Computed values

crystal	space group	system	method	calculated E_gap [eV]
rhombohedral Bi2O6SrTi	#146	-	PBEsol	2.75
rhombohedral IrRu3Zr2	#166	+1.5% equibiaxial strain in (0001)	HSEsol	0.00
V2Pt2S6TeSe	Cm	-	mTASK	0.00
tetragonal Al4Cr3	#139	-1.6% equibiaxial strain in (001)	LDA	0.00
triclinic CrF6Pt	#2	fixed CuPtF6 cell	HSE06	2.54
tetragonal Al3La2Ni4Si	#115	-	HSE06	0.00
VCuTe2	P21/m	spins up-down-up-down	LDA	0.00
triclinic C7H5NO5	#2	-	HSE06+D3(BJ)	3.51